* (11-20)-oriented Cd4MgS3Se2 surface [R3m, rhombohedral], d_slab = 8.3 Å: HISS calculated bandgap energy 3.01 eV
* (100)-oriented Sn2SrZn2 surface [P2_1/m, monoclinic], d_slab = 18.7 Å: HSEsol calculated bandgap energy 0.00 eV
* Pb4SnSSe4 [I4/m], (100) surface, 9.5 Å film: N12-SX calculated bandgap energy 1.51 eV
* (110)-oriented chalcopyrite MgSb2Sn surface, d_slab = 9.2 Å: vdW-DF3-opt1 calculated bandgap energy 0.43 eV
* YMnPdSi2, (100) film, about 8 Å thick: DFT-HSE06 calculated bandgap energy 0.00 eV
* CuPtSb [F-43m], (110) surface, 12.9 Å film: HSEsol calculated bandgap energy 0.00 eV
* chalcopyrite CdSb2Si: HISS calculated bandgap energy 1.22 eV
* GaNiV [P-6m2, hexagonal]: DFT-HSE06 calculated bandgap energy 0.00 eV